First-principles data

[LAK on r2SCAN geometries] a-InGaZnO4 (cooling rate 3 K/ps), O atom (bonded to 2 In, 1 Ga and 1 Zn; 2.76 Å from the defect) at interstitial H (charge -1; as H on metal; nearest metals In at 1.8 Å, Ga at 2.7 Å, Zn at 2.9 Å, Ga at 2.9 Å and In at 2.9 Å) (remark: such values missed their lab check; a learned potential made the glass; usually not the lowest form at this charge; includes a lasting rearrangement of the glass): C_Q(¹⁷O) = -2.39 MHz